Crystal	System	Method	Remark	⁶⁷Zn NMR quadrupolar coupling parameter C_Q [MHz]
low-density amorphous structure of InGaZnO4 at 5.24 grams per cubic centimetre	Zn atom (bonded to 4 O; 3.96 Å from the defect) at an O vacancy holding two H (charge +2; as one H on metal and a hydroxyl; the missing O was bonded to 2 In and 2 Zn; nearest metals Zn at 1.9 Å, Zn at 2.0 Å, In at 2.3 Å, In at 2.7 Å and Ga at 3.5 Å)	HSE06 on r²SCAN geometries	such values missed their lab check; a learned potential made the glass	28.8